When eta-Ti₃N₂ (R3̄m) (at 5 GPa) is calculated with DFT (r2SCAN), the volume is 11 A^3/atom. We ran DFT (LDA) on B₅P₂AsBi₂ (C2) (at 20 GPa) and found that its theoretical lowest direct band-gap energy E_dir is 1.606 eV.